rev-vdW-DF2//r2SCAN+rVV10 gives MoCl5 adsorbed on a full inhibitor layer of butylphosphonic acid (bound by BuPO3H2 → PC4H10O3* + ½ H2; 5.7 per nm²), less one molecule per cell, on clean (0001) surface of ruthenium (simulation cell cross-section 1.57 nm²) (remark: not checked against measurements; the adsorbed precursor is ionized, so this holds only at about one per cell; the reference layer relaxed to a lower form) an adsorption energy of the intact molecule, negative when bound of -1.56 eV. HSE06-D3(BJ)//r2SCAN+rVV10 predicts that MoO2Cl2 adsorbed on a full inhibitor layer of acetic acid (bound by AcOH + OH* → C2H3O2* + H2O; 3.4 per nm²), less one molecule per cell, on a-SiO2 (4.1 OH/nm²) (simulation cell cross-section 1.45 nm²) (remark: not checked against measurements; one patch of a glass that a learned potential made; the slab has a lower form) has an adsorption energy of the intact molecule, negative when bound of -0.86 eV. optB88-vdW//r2SCAN+rVV10 gives CF3C2H4SH adsorbed on bare TiN(100) (1.16 nm² cell) (remark: not checked against measurements) an adsorption energy of the intact molecule, negative when bound of -0.97 eV. optB88-vdW//r2SCAN+rVV10 gives bis(ethylcyclopentadienyl)ruthenium adsorbed on a full inhibitor layer of butanethiol (bound by BuSH → C4H9S* + ½ H2; 5.9 per nm²), less one molecule per cell, on bare Mo(110) (1.54 nm² cell) (remark: not checked against measurements) an adsorption energy of the intact molecule, negative when bound of -0.87 eV. r2SCAN+rVV10 predicts that tetrakis(dimethylamido)hafnium adsorbed on a full inhibitor layer of ethanethiol (bound by EtSH → C2H5S* + ½ H2; 6.1 per nm²), less one molecule per cell, on clean (111) surface of copper (simulation cell cross-section 1.48 nm²) (remark: not checked against measurements) has an adsorption energy of the intact molecule, negative when bound of -0.78 eV. optB88-vdW//r2SCAN+rVV10 predicts that bis(ethylbenzene)molybdenum adsorbed on a full inhibitor layer of acetylacetone (enol) (bound by Hacac → C5H7O2* + ½ H2; 2.7 per nm²) on bare W(110) (1.48 nm² cell) (remark: not checked against measurements) has an adsorption energy of the intact molecule, negative when bound of -0.94 eV. HSE06-D3(BJ)//r2SCAN+rVV10 gives (cyclopentadienyl)trimethoxohafnium adsorbed on a full inhibitor layer of acetylacetone (enol) (bound by Hacac + NH2* → C5H7O2* + NH3; 3.4 per nm²) on amorphous Si3N4 with 4.3 NH2 and 4.3 NH per nm² (1.16 nm² cell) (remark: not checked against measurements; one patch of a glass that a learned potential made; the slab has a lower form) an adsorption energy of the intact molecule, negative when bound of -0.88 eV. optB88-vdW//r2SCAN+rVV10 gives methoxo(methyl)bis(methylcyclopentadienyl)hafnium adsorbed on a full inhibitor layer of butylphosphonic acid (bound by BuPO3H2 + OH* → PC4H10O3* + H2O; 3.3 per nm²), less one molecule per cell, on amorphous HfO2 with 6.7 OH per nm² (1.19 nm² cell) (remark: not checked against measurements; one patch of a glass that a learned potential made) an adsorption energy of the intact molecule, negative when bound of -1.40 eV. r2SCAN+rVV10 gives Ge2H6 adsorbed on Ge(100)-(2×1), with one H on each dimer atom (1.28 nm² cell) (remark: not checked against measurements) an adsorption energy of the intact molecule, negative when bound of -0.38 eV. ωB97M-V//r2SCAN+rVV10 predicts that methoxo(methyl)bis(methylcyclopentadienyl)hafnium adsorbed on bare amorphous Al2O3 (1.11 nm² cell) (remark: not checked against measurements; one patch of a glass that a learned potential made; the adsorbed molecule has a nearly broken bond) has an adsorption energy of the intact molecule, negative when bound of -3.00 eV. HSE06-D3(BJ)//r2SCAN+rVV10 predicts that dimethylbis(methylcyclopentadienyl)hafnium adsorbed on hydroxylated (-111) surface of monoclinic ZrO2, with 4.5 bridging OH groups per nm² (simulation cell cross-section 1.33 nm²) (remark: not checked against measurements) has an adsorption energy of the intact molecule, negative when bound of -1.36 eV.